DFT results

With HSE06, we obtain for a vacancy of O next to a vacancy of O in beta-Ga2O3 [C2/m] (charge +1, spin 1/2, on the O site with 3 Ga at a mean 1.91 Å and the O site with 3 Ga at a mean 1.87 Å, about C1 symmetry, nucleus: Ga with 4 O at 1.83 to 1.91 Å, 5.79 Å from the atom with the most spin) (remark: this charge is never the stable one; the isotropic part lacks core polarization) a ⁶⁹Ga A-tensor eigenvalue of least magnitude of 35.8 MHz, an intermediate-magnitude principal value of the ⁶⁹Ga hyperfine tensor of 36.1 MHz and a ⁶⁹Ga A-tensor eigenvalue of largest magnitude of 40.5 MHz.
With HSE06, we obtain for the Li–Fe complex (Li(i)–Fe(Ga)) in hexagonal GaN (charge 0, spin 2, about Cs symmetry, nucleus: Ga with 4 N at 1.91 to 1.96 Å, 3.06 Å from the atom with the most spin, mean of 2 alike) (remark: the isotropic part lacks core polarization) a ⁶⁹Ga A-tensor eigenvalue of least magnitude of 8.21 MHz, an intermediate-magnitude principal value of the ⁶⁹Ga hyperfine tensor of 9.20 MHz and a ⁶⁹Ga A-tensor eigenvalue of largest magnitude of 10.9 MHz.
Calculations on the vacancy–S complex (VGa–SP) in zinc-blende GaP (charge -1, spin 1/2, about Cs symmetry, nucleus: Ga with 4 P at 2.33 to 2.38 Å, 2.33 Å from the atom with the most spin, mean of 2 alike) with HSE06 (remark: the isotropic part lacks core polarization) yield a ⁶⁹Ga A-tensor eigenvalue of least magnitude of -37.1 MHz, an intermediate-magnitude principal value of the ⁶⁹Ga hyperfine tensor of -40.6 MHz and a ⁶⁹Ga A-tensor eigenvalue of largest magnitude of -42.3 MHz.
With HSE06, we obtain for the vacancy–N complex (VIn–NO) in InGaZnO4 [P2/m] (Ga and Zn ordered in rows, charge -1, spin 1/2, on the In site with 6 O at a mean 2.19 Å and the O site with 1 Ga and 3 In at a mean 2.15 Å, about C1 symmetry, nucleus: Ga with 4 O at 1.83 to 2.09 Å and 1 N at 2.00 Å, 2.0 Å from the atom with the most spin) (remark: this charge is never the stable one; the isotropic part lacks core polarization) a ⁶⁹Ga A-tensor eigenvalue of least magnitude of -71.4 MHz, an intermediate-magnitude principal value of the ⁶⁹Ga hyperfine tensor of -77.3 MHz and a ⁶⁹Ga A-tensor eigenvalue of largest magnitude of -79.9 MHz.
Calculations on O on As's site next to interstitial H in zinc-blende GaAs [F-43m] (charge +1, spin 1/2, about Cs symmetry, nucleus: Ga with 1 H at 2.26 Å and 3 As at 2.43 to 2.45 Å, with the most spin) with HSE06 (remark: this charge is never the stable one; the isotropic part lacks core polarization) yield a ⁶⁹Ga A-tensor eigenvalue of least magnitude of 819 MHz, an intermediate-magnitude principal value of the ⁶⁹Ga hyperfine tensor of 819 MHz and a ⁶⁹Ga A-tensor eigenvalue of largest magnitude of 1109 MHz.